Calculated properties

RPBE on r2SCAN geometries gives gallium diffusion by exchange with a vacancy in AlTi2C [P6_3/mmc, No. 194] (on Al's site, paired with a vacancy of Al) (remark: not checked against measurements; activation energies built on it missed their lab check) a migration barrier (within the (001) plane) of 0.82 eV and a top of the highest hop in which the guest moves (above the lowest guest-vacancy pair) of 0.65 eV.
r2SCAN ΔSCF gives the metal atom (of those within 4 Å) whose 1s level changes most at an O vacancy (charge +2) in amorphous In-Zn mixed oxide with a molar In-to-Zn ratio of 1:2 (remark: not checked against measurements; a learned potential made the glass; some sites include a lasting rearrangement of the glass) a scatter (1σ) of the core-level Zn 2p binding-energy shift (over 22 sites where that is Zn) of 0.35 eV.
r²SCAN predicts that Y_W in a-Ru46W28N26 (mean over sites) (remark: a learned potential made the glass) has a Bader charge of Y of 1.75 e, a Bader volume of Y of 12.5 Å³, a magnetic moment of Y of 0 μB and a distance from Y to its nearest atom of 2.23 Å.
ωB97M-V/SMD//B3LYP-D4 predicts that OH⁻-mediated Zn–Te bond scission in the ZnTe model cluster Zn(OH)(H2O)2-TeH in water (3 further explicit waters, etchant at 1 mol/L, hydrolysis) (remark: this method missed its lab check; includes the metal's uptake of water; the metal may hold too few waters) has a Gibbs energy of the reactant complex relative to the separated reactants (25 °C) of -25.7 kJ/mol, a Gibbs energy of the transition state relative to the separated reactants (Zn-O forms and Zn-Te breaks, 25 °C) of 11.4 kJ/mol and a Gibbs energy of the product complex relative to the separated reactants (25 °C) of 4.9 kJ/mol.
r²SCAN gives an O atom (bonded to 1 In and 2 Ga; 3.41 Å from the defect) at interstitial H (charge -1; as H on metal; nearest metals Ga at 1.6 Å, Zn at 2.1 Å, In at 2.8 Å, Zn at 3.0 Å and Zn at 3.2 Å) in amorphous In-Ga-Zn oxide (In:Ga:Zn = 1:2:1) (remark: such values missed their lab check; a learned potential made the glass; usually not the lowest form at this charge) a quadrupole coupling C_Q of ¹⁷O of 5.72 MHz and a field-gradient asymmetry η of 0.49.
r2SCAN+rVV10 with HSE06 band edges gives silver replacing molybdenum in 2H-MoSe2 [P6_3/mmc, No. 194] (remark: a charge may not be stable; such peaks were too low in GaN) an emission peak if radiative (hole capture at charge -2) of 1.00 eV.
r2SCAN+rVV10 gives the reaction O-AlMe(OiPr)* + O → O-AlMe(OCMe2)* + OH (hydrogen abstraction by a radical; following O-H* + AlMe2(OiPr) → O-AlMe(OiPr)* + CH4; the grafted Al is bonded to one O and one OH of the surface) on hydroxylated α-Al2O3(0001), with 15.3 bridging OH per nm² (1.37 nm² cell) a theoretical gap of the thin slab with its surface states (before the step) of 4.86 eV.
r²SCAN gives K_i in amorphous W39Si23N38 (relaxed from the largest voids, mean over sites) (remark: a learned potential made the glass) a Bader charge of K (at the easiest hop's saddle) of 0.68 e, a Bader volume of K (at the easiest hop's saddle) of 14.1 Å³, a magnetic moment of K (at the easiest hop's saddle) of 0 μB and a distance from K to its nearest atom (at the easiest hop's saddle) of 2.34 Å.
HSE06 gives N on O's site with added H near the interface of amorphous Al2O3 on ZnO(11-20) (2.3 Å into the ZnO from interface 1) (remark: one site in one model; the passivant doesn't stay bonded at the defect; an unsure charge correction; not checked against measurements) a binding energy (positive if bound) relative to interstitial H 5.5 Å into the ZnO (Fermi level at the VBM of ZnO) of -0.07 eV.
r²SCAN gives ruthenium at the coincidence-lattice interface of molybdenum (110) with the nitrogen-terminated (111) face of TiN (most stable site, one solute atom per 0.98 nm², matched at 14:13 surface cells, rotated by 0.8°, TiN strained by 0.2% and -2.7%) (remark: an idealized interface, with no sites tried inside the TiN) a shortest Ru-Mo distance from the solute of 2.67 Å, a shortest Ru-N distance from the solute of 3.57 Å, a Bader charge of the Ru solute of -0.83 e and a Voronoi volume of the Ru solute of 15.8 Å³.
r²SCAN gives antipolar o-HfO2 (Pbca) with 6.25% Gd cation substitution compensated by 1.56% vacancies on the O sublattice (clamped to the polar phase's (001) plane at -1% biaxial strain, in its own lowest orientation, one quasi-random Hf30Gd2O63 cell) (remark: not checked against measurements) a shortest edge of the pseudocubic cell of 4.999 Å, a middle edge of the pseudocubic cell of 5.119 Å and a longest edge of the pseudocubic cell of 5.214 Å.
LAK on r2SCAN geometries gives a Zn atom (bonded to 5 O; to 4 O without the defect; 3.44 Å from the defect) at interstitial H (charge -1; as H on metal; nearest metals Ga at 1.6 Å, In at 1.9 Å, Zn at 2.7 Å, Zn at 3.0 Å and Ga at 3.2 Å) in a-In–Ga–Zn–O with cation ratio In:Ga:Zn = 2:1:3 (remark: such values missed their lab check; a learned potential made the glass; usually not the lowest form at this charge) a quadrupole coupling C_Q of ⁶⁷Zn of 13.8 MHz.
r²SCAN predicts that a Zn atom (bonded to 5 O; to 4 O without the defect; 3.70 Å from the defect) at an O vacancy holding one H (charge -1; as H on metal; the missing O was bonded to 3 In and 1 Ga; nearest metals Ga at 1.6 Å, In at 1.8 Å, In at 2.3 Å, In at 2.7 Å and In at 3.4 Å) in amorphous In-Ga-Zn oxide (In:Ga:Zn = 3:1:1) (remark: not checked against measurements; a learned potential made the glass; metals trap two of the electrons, and in HSE06 such forms are almost never as stable as charge +1; without the cell's charged background, about 0.2 eV higher per unit of positive charge; with the core hole its sign may differ) has an initial-state Zn 1s binding-energy shift (relative to its element's mean in the defect-free film) of -0.39 eV and an initial-state Zn 1s binding-energy shift (relative to the same atom without the defect) of -0.27 eV.
optB88-vdW on rev-vdW-DF2 geometries gives an ordered monolayer of the carboxylic acid C12H24O3 (R-COOH → RCOO* + ½ H2, R = 11-hydroxyundecyl) on bare W(110) (4.72 molecules per nm², 1 per cell) (remark: this kind of calculation missed its lab check; such changes were mostly too negative; noisy by about 0.05 eV; a carboxylate has bent over, and binds through its carbon too) a change in work function on coating of -0.53 eV.
PBEsol on r2SCAN+rVV10 geometries gives a shorted metal-ferroelectric-metal structure of Pca2_1 ZrO2(001) with Mo(110) as top and bottom electrodes (8 cation planes thick, bcc Mo strained to fit the film, abrupt single-domain model, polarization counted from cubic fluorite, with 1/2 F added for each outermost cation at its top interface, polarized away from the top interface) (remark: the same calculation in HSE06 missed its lab check) an electron barrier (interface that the polarization points away from) of 1.21 eV, an electron barrier (interface that the polarization points toward) of 1.19 eV, a hole barrier (interface that the polarization points away from) of 2.64 eV and a hole barrier (interface that the polarization points toward) of 2.67 eV.
HSE06 at r2SCAN's lattice gives hafnium replacing lanthanum paired with nitrogen replacing oxygen in A-type La2O3 (charge 0, at a 4-fold site of O, C3v symmetry, local vibrational mode: the 3rd highest of 3, mostly of atoms other than the defect's N, 2-fold degenerate) (remark: its lab check passed, but had no case like this; may lie within the host's longitudinal optical band) a harmonic wavenumber of 573 cm-1.
rev-vdW-DF2 predicts that the reaction WOF4* + Si* → WOF3* + SiF* on Si-terminated tetragonal WSi2(112) precovered with 14.5 Si per nm² (1.24 nm² cell) (remark: this method missed its lab check on clean surfaces' barriers; an adsorbed state may be short-lived; the surface itself rearranges; the layer rearranges into a higher form than its reference, and a lower one may exist; the search may have missed a lower arrangement of the layer) has an activation barrier from the separately adsorbed reactants of 0.98 eV.
r2SCAN on HSE06 geometries gives substitutional arsenic paired with substitutional beryllium in cubic diamond (C) (charge 0, spin 1/2, about C3v symmetry, nucleus: C with 3 C at 1.51 to 1.54 Å and 1 Be at 1.62 Å, 2.49 Å from the atom with the most spin, mean of 3 alike) (remark: in a test radical the isotropic part was over 25% off the all-electron value) an isotropic ¹³C hyperfine coupling a of 37.6 MHz and an axial ¹³C hyperfine coupling b (A∥ = a + 2b) of 13.8 MHz.
r2SCAN+rVV10 gives the reaction Si-O + NH3 → Si-NH2 + H-O of one molecule with one Si-O bond in amorphous Y2Si2O7 (at one 1.67 Å bond picked as typical, with the attacked Si bonded to 4 O, and the leaving O to 2 Si at an angle of 123° to the bond, at the transition state) (remark: a learned potential made the glass; other bonds change too) a Bader charge of the attacked Si of 3.18 e, a Bader charge of the leaving O of -1.58 e, a Bader charge of the molecule's N of -1.52 e and a Bader charge of the transferred H of 0.47 e.
rev-vdW-DF2 gives an ordered monolayer of the phosphonic acid C8H19O3P (R-PO(OH)2 → RPO3H* + ½ H2, R = octyl) on bare Ru(10-10) (4.36 molecules per nm², 1 per cell) (remark: this kind of calculation missed its lab check; such changes were mostly too negative) a change in work function on coating of -1.57 eV.
r2SCAN on HSE06 geometries gives C on O's site next to Ga on Zr's site in monoclinic ZrO2 [P21/c] (charge 0, spin 1/2, on the O site with 3 Zr at a mean 2.09 Å, about C1 symmetry, nucleus: Zr with 7 O at 2.05 to 2.30 Å and 1 C at 2.76 Å, 2.76 Å from the atom with the most spin) (remark: this charge is never the stable one) a quadrupole coupling eQVzz/h of ⁹¹Zr of -27.2 MHz and a net spin on the atom (in its Voronoi cell) of 0.043 electrons.
rev-vdW-DF2 predicts that Ir(hfac)(CO)2* → Ir(hfac)(CO)* + CO* on Ir(111) with 7.4 Si atoms nm⁻² preadsorbed (1.61 nm² cell, hfac: hexafluoroacetylacetonate) (remark: this method missed its lab check on clean surfaces' barriers; the barrier may be too high, as the path starts above the reactants' lowest state; it binds differently on the clean surface) has an energy of the transition state less that on the clean surface, both relative to the gas of 0.91 eV.
PBEsol predicts that ZrO2 (orthorhombic, Pca21, polar) with 1.56% of the anions replaced by N and 1.56% by Cl (stress-free, Zr32O62NCl cell, uniform polarization reversal with oxygen crossing the cation planes, through Pbcm) (remark: not checked against measurements) has a switching barrier of 122.5 meV per formula unit, an energy of the reversed state relative to the start, with the dopants left in place of 4.2 meV per formula unit and a spontaneous polarization (half the charge switched along c) of 64.1 μC/cm².
HSE06 predicts that an N dangling bond (backed by two Si and one Ga) with added H near the interface of Si3N4 on the polar faces of Al0.25Ga0.75N (1.1 Å into the amorphous Si3N4 from interface 1, the metal face, (0001), of Al0.25Ga0.75N against Si3N4) (remark: one site in one model; a lower structure may be missing; not checked against measurements) has a binding energy (positive if bound) relative to a free H atom (charge 0 before and after) of 4.19 eV, a binding energy (positive if bound) relative to a free H atom (Fermi level at mid-gap of Al0.25Ga0.75N) of 4.07 eV and a binding energy (positive if bound) relative to a free H atom (Fermi level at the CBM of Al0.25Ga0.75N) of 2.21 eV.
HISS gives oxygen vacancy in 1:2:4 amorphous Ga-Sn-Zn oxide (Ga:Sn:Zn cation ratio) (mean over sites) (remark: a learned potential made the glass; not checked against measurements) a lowest single-hop barrier (charge +2, the vacancy moves) of 0.71 eV.
PBEsol on r2SCAN geometries gives an extra Ti atom in amorphous HfSiO4 (mean over cells' lowest sites) (remark: not checked against measurements; a learned potential made the glass) a transition level above valence band (+4/+3) of 1.95 eV.
PBEsol + Landauer transport predicts that Zn solute at the Rh Σ5(310)[001] STGB (fcc) (substituting for Rh, 1.09 solute atoms per nm²) (remark: the same calculation in r2SCAN missed its lab check on pure metals' clean boundaries; may not be converged) has a specific resistance added to the clean boundary's of 0.019 fΩ m², a specific resistance of 0.562 fΩ m², a mean electron reflection probability of 56.9 % and a Landauer conductance per area of 1.012 ×10¹⁵ S/m².
PBEsol on HSE06 geometries predicts that zinc replacing yttrium in cubic Y2O3 (charge +2, spin 3/2, on the Y site with 6 O at a mean 2.28 Å, about C3 symmetry, nucleus: O with 4 Y at 2.26 to 2.31 Å, 2.82 Å from the atom with the most spin, mean of 3 alike) (remark: a lower, rearranged state exists; the ground state is unsure) has an isotropic ¹⁷O hyperfine coupling a of -0.86 MHz, an axial ¹⁷O hyperfine coupling b (A∥ = a + 2b) of -3.13 MHz, a quadrupole coupling eQVzz/h of ¹⁷O of -0.75 MHz and a net spin on the atom (in its Voronoi cell) of 0.062 electrons.
PBEsol + Kubo-Greenwood predicts that randomly placed W atoms on Ni sites in NiSi2 [Fm-3m, No. 225] (5.8 per 100 lattice sites, or 17% of the Ni sites, atoms at rest, averaged over directions) has a residual resistivity of 139 μΩ cm and a residual resistivity per defect concentration of 24 μΩ cm per % of sites.
optB88-vdW on rev-vdW-DF2 geometries predicts that an ordered monolayer of the carboxylic acid C12H24O2 (R-COOH → RCOO* + ½ H2, R = undecyl) on bare Au(111) substrate (3.92 molecules per nm², 2 per cell) (remark: not checked against measurements; without the herringbone reconstruction) has a reaction energy per molecule (from the uncoated surface and the gas, negative if favourable) of -0.98 eV.
r²SCAN predicts that Al3Ta [I4/mmm, No. 139] (D022 structure, under a constant hydrostatic pressure of 4 GPa, in shear on (001) along [010], other stresses relaxed, stress and strain counted from the hydrostatic state) has a strain enthalpy (at 21% shear strain) of 225.6 meV/atom.
r2SCAN+rVV10 gives the band of the Mo-F stretch of F bonded to Mo and W (4 modes per cell) at the reacting site after the step WF6 → WF5* + F* on adsorbate-free Mo(110) (1.1 nm² cell) (remark: the product may have lower forms) a mean length of the stretching bonds of 2.208 Å, a Cartesian force constant between the bond's two atoms (along the bond) of 4.0 eV/Å² and a share of the named motion in the band of 77 %.